At the G0W0@ωB97X-D3(BJ)//ωB97X-D3(BJ) level, gaseous AlH2(OSiMe3) (name: dihydrido(trimethylsiloxo)aluminium) shows a binding energy of occupied level 1 (counted from the highest, with levels of like energy grouped) of 10.5 eV. According to r2SCAN on r2SCAN+rVV10 geometries, a surface Co atom (bonded to 9 Co, and to C and Al of the adsorbate; 0.1 Å above the adsorbate-free surface's top heavy atom) beside intact adsorbed AlMe2Cl on adsorbate-free Co(0001) (coverage 1.19 per nm²) (remark: partly dissociated, with a bond stretched by over 18%; at best metastable, as a reacted form is lower) has a Bader charge of Co (ground state) of -0.22 e, a Bader charge of Co (with the core hole, counting its charge) of -0.22 e, a local spin moment of Co (ground state) of 1.50 μB and a local spin moment of Co (with the core hole) of 0.34 μB. According to LDA on r2SCAN+rVV10 geometries, Al-doped Pca21 HfO2 (Al_Hf + V_O pair at a head-to-tail 90° DW, wall plane (011)) (a twin that exchanges b and c, by the operation (a,c,b), charge +1, defect at (0.5, 0, 0.5) and (0.25, -0.25, 0.75) of the non-polar parent's cell, 3-fold O site, one defect per 74 Å² of wall) (remark: not checked against measurements; the periodic cell distorts the wall's potential step; uncorrected for its images' field, which can attract the wall) has a size of its energy difference between the two domains of 0.957 eV. According to PBE0-D3(BJ)//ωB97X-D3(BJ), the gas-phase insertion AlCl3 + GeH2 → Al(GeH2Cl)Cl2 (remark: the same calculation in ωB97M-V missed its lab check on activation energies) has a transition-state enthalpy at 298 K (relative to the separated reactants, singlet path, step 2 of 2) of -120.4 kJ/mol. According to PBEsol on r2SCAN+rVV10 geometries, an MFM capacitor of wurtzite-structure Al0.67Sc0.33N (0001) on Pt(111) and under Au(111), with the electrodes shorted (8 cation planes thick, ordered alloy with zigzag chains of the rarer cation, fcc Pt and fcc Au strained to fit the film, abrupt single-domain model, polarized away from the top interface) (remark: the same calculation in HSE06 missed its lab check) has an electron barrier (interface that the polarization points away from) of 1.94 eV, an electron barrier (interface that the polarization points toward) of 1.78 eV, a hole barrier (interface that the polarization points away from) of 0.82 eV and a hole barrier (interface that the polarization points toward) of 0.98 eV. At the RPBE on rescaled r2SCAN geometries level, an additional C atom in a-Ir45Ta55 (in one cell, at the most stable site, with nearby atoms Ta 2.11, Ta 2.14, Ta 2.19, Ta 2.22, Ta 2.34, Ta 2.42 Å away, without zero-point energy) (remark: not checked against measurements; a learned potential made the glass) shows a solution energy at the most stable site (per atom, from diamond) of -1.53 eV. According to DD-PBE0 on HSE06 geometries, a pair made of cadmium substituting for gallium and lithium at an interstitial site in GaN (charge +1, spin 1/2, about Cs symmetry, nucleus: Ga with 4 N at 1.94 Å, 1.94 Å from the atom with the most spin, mean of 2 alike) has a quadrupole coupling eQVzz/h of ⁶⁹Ga of 9.81 MHz and a net spin on the atom (in its Voronoi cell) of -0.005 electrons. According to rev-vdW-DF2, cyclo[CH2CH2CH2CH2CH2CH2]* on Al/Ru-terminated RuAl(110) has a zero-point energy change on adsorption of -0.06 eV, a net Bader charge on the adsorbate of 0.00 e, a work function change on adsorption (one adsorbate per 1.01 nm²) of -0.68 eV and a highest harmonic wavenumber of the adsorbate of 2978 cm-1. At the r2SCAN+rVV10 level, the ligand transfer F* + SiCl(CH3)3 → Cl* + SiF(CH3)3, which hands Cl to a top Hf atom (originally bonded to 5 F and 1 O) on a-HfO2 with an areal fluorine density of 6.7×10¹⁴ cm⁻² (1.19 nm² cell) (remark: one patch of a glass that a learned potential made; the surface is metastable, as it has a lower form) shows a Cl-Hf distance at the transition state (a bond that the reaction forms) of 2.56 Å, a Si-F distance at the transition state (a bond that the reaction forms) of 1.93 Å, a Si-Cl distance at the transition state (a bond that the reaction breaks) of 2.53 Å, a F-Hf distance at the transition state (a bond that the reaction breaks) of 2.06 Å and a lower bound on the transition state's imaginary frequency of 120 cm-1. According to HSE06 hybrid DFT, a Ga dangling bond (backed by two As and one O) with Si in place of the Ga near the interface of Al2O3 on Ga-terminated GaAs(001) (0.5 Å into the GaAs from interface 2, the lower cation-terminated (001) face of GaAs against Al2O3) (remark: one site in one model; shallow levels aren't counted) has a stable charge with the Fermi level at the VBM of GaAs of 1 e and a stable charge with the Fermi level at the CBM of GaAs of 0.00 e. At the HSE06 hybrid DFT level, a pair made of boron substituting for silicon and carbon substituting for silicon in beta-Si3N4 (P63/m, hexagonal) (net spin 2 μB at charge +1 and 1 μB at charge 0, in a metastable form at charge 0) (remark: such values missed their lab check) shows a relaxation energy (charge +1, from the geometry of charge 0) of 0.91 eV, a Huang Rhys factor (charge +1, from the geometry of charge 0) of 14, an effective phonon energy (charge +1, along the +1/0 configuration coordinate) of 56 meV, a relaxation energy (charge 0, from the geometry of charge +1) of 1.07 eV, a Huang Rhys factor (charge 0, from the geometry of charge +1) of 16 and an effective phonon energy (charge 0, along the +1/0 configuration coordinate) of 61 meV. According to r2SCAN + harmonic transition-state theory, Si_2O≡Si dangling bond near the Si(001)/Al2O3 interface (0.6 Å into the Si from interface 2, the lower (001) face of Si against Al2O3, total charge 0, reaction: Si• + HCl → Si-Cl + H) (remark: one path at one site in one model; the released atom ends up bonded, not free; an end point may not be fully relaxed; more than one step, with one saddle converged; the path dips below its end; only H's modes are counted; no tunnelling; not checked against measurements) has a kinetic isotope effect on the reverse rate, hydrogen over deuterium (at 125 °C) of 1.2 and a kinetic isotope effect on the reverse rate, hydrogen over deuterium (at 400 °C) of 1.3. At the level of a collision-limit estimate on PBE0-D3(BJ), the gas-phase reaction W(O)Me4 → W(O)Me3 + Me (remark: not checked against measurements) shows a log10 of an upper bound on the high-pressure rate constant in s⁻¹ (200 °C) of -1.1, a log10 of an upper bound on the high-pressure rate constant in s⁻¹ (300 °C) of 2.4 and a log10 of an upper bound on the high-pressure rate constant in s⁻¹ (400 °C) of 4.8. According to rev-vdW-DF2, CCHCC_ad on the IrAl(110) facet terminated by both Al and Ir in the presence of 15.6 preadsorbed aluminum atoms per nm² (1.02 nm² cell) (remark: an adsorbed state may be short-lived) has a work function change on adsorption of -0.27 eV and a highest harmonic wavenumber of the adsorbate of 3088 cm-1. At the PBE0-D3(BJ)//ωB97X-D3(BJ) level, the bimolecular gas-phase exchange TaH3F2 + SiH4 → TaH4F + SiH3F (remark: not checked against measurements) shows a reaction enthalpy at 298 K of 113.5 kJ/mol. At the TASK on r2SCAN geometries level, diamond-structure Ge (Fd-3m) in which Zn replaces 0.781% of the atoms (N_Zn = 3.4×10²⁰ cm⁻³) (periodic array of neutral dopants, at the undoped r2SCAN lattice, no spin-orbit coupling, conduction band edge taken at L) (remark: the same calculation in HSE06 missed its lab check) shows a rise of the absorption edge (undoped host with as many holes in jellium) of 0.668 eV, an optical effective mass (undoped host with as many holes in jellium) of 0.268 m_e and a unscreened plasma energy (undoped host with as many holes in jellium) of 1.87 eV. According to HISS, a pair made of hafnium substituting for silicon and sodium at an interstitial site in alpha-quartz SiO2 (net spin 0 μB at charge +1 and 1 μB at charge 0) (remark: one charge is never the lowest (negative U); such values missed their lab check) has a vertical photoionization energy (electron release from charge 0) of 3.04 eV and a vertical emission energy if radiative (hole capture at charge 0) of 5.93 eV. At the HSE06 on r2SCAN geometries level, a Zn atom (bonded to 4 O; 3.10 Å from the defect) at an O vacancy holding one H (charge +1; as H on metal; the missing O was bonded to 1 In, 1 Ga and 1 Zn; nearest metals Zn at 1.9 Å, In at 2.2 Å, In at 3.0 Å, Zn at 3.1 Å and Zn at 3.1 Å) in amorphous In-Ga-Zn-O (In:Ga:Zn = 2:1:3) (remark: such values missed their lab check; a learned potential made the glass; includes a lasting rearrangement of the glass; the sign means little, as η is near 1) shows a quadrupole coupling C_Q of ⁶⁷Zn of -18.2 MHz. At the PW6B95-D3(BJ)//ωB97X-D3(BJ) level, the gas-phase abstraction MoH2(EtCp)2 + CH3 → MoH2(cyclo[C(CHCH3)CHCHCHCH])(EtCp) + CH4 (remark: the same calculation in ωB97M-V missed its lab check on transition metals' reaction enthalpies) shows a reaction enthalpy at 298 K of -76.5 kJ/mol. According to HSE06 on r2SCAN geometries, an H atom (neighbours Zn at 1.74 Å (which has 4 O), In at 1.85 Å (4 O); nearest O at 2.42 and 2.50 Å) at an O vacancy with one H 2.4 Å away (charge -1; as H on metal; the missing O was bonded to 2 Ga and 1 Zn; the metals nearest to the vacant site are Zn at 1.4 Å, Ga at 1.4 Å, Ga at 2.0 Å, Zn at 3.4 Å and Zn at 3.7 Å) in a-InGaZnO4 obtained at a quenching rate of 3 K ps⁻¹ (remark: such values missed their lab check, which had only other elements; a learned potential made the glass; it may ionize in a larger cell; metals trap two of the electrons, and in HSE06 such forms are almost never as stable as charge +1; the sign means little, as η is near 1) has a quadrupole coupling C_Q of ²H of 0.040 MHz and a field-gradient asymmetry η of 0.92. At the RPBE on r2SCAN geometries level, tin substituting for nitrogen in Nb2N (P-31m, trigonal) (the lowest of the inequivalent sites) (remark: not checked against measurements) shows a solution energy (against bulk Sn and N2) of 8.34 eV. At the r2SCAN meta-GGA level, a pair made of an arsenic antisite on the gallium site and zinc substituting for gallium in GaAs (charge +1, atom: As with 4 As at 2.47 to 2.49 Å, part of the defect) shows a Bader charge of As (ground state) of 0.07 e and a change in the Bader charge of As (from the perfect crystal) of 0.74 e. At the harmonic transition-state theory on RPBE//rev-vdW-DF2 level, the reaction HfCpCl3* → Hf(cyclo[CCHCHCHCH])Cl3* + H* on Si-terminated HfSi(210) (axes b < c < a) (remark: the barrier may be too low, as DFT didn't follow the whole path) shows a log10 of the forward rate constant in s⁻¹ (200 °C) of 5.5, a log10 of the forward rate constant in s⁻¹ (300 °C) of 6.8, a log10 of the forward rate constant in s⁻¹ (400 °C) of 7.8 and a log10 of the reaction probability per collision from the gas (300 °C) of -8.7. According to r2SCAN meta-GGA, an O atom (bonded to 1 In, 1 Ga and 1 Zn; to 1 In, 2 Ga and 1 Zn without the defect; 2.06 Å from the defect) at an O vacancy (charge +2; the missing O was bonded to 1 In, 1 Ga and 1 Zn; nearest metals Zn at 1.8 Å, Ga at 2.0 Å, In at 2.6 Å, In at 3.3 Å and In at 3.4 Å) in amorphous In-Ga-Zn-O (In:Ga:Zn = 3:1:2) (remark: not checked against measurements; a learned potential made the glass; the structure isn't a minimum in HSE06; without the cell's charged background, about 0.2 eV higher per unit of positive charge; with the core hole its sign may differ) has an initial-state O 1s binding-energy shift (relative to its element's mean in the defect-free film) of 0.05 eV and an initial-state O 1s binding-energy shift (relative to the same atom without the defect) of 0.17 eV.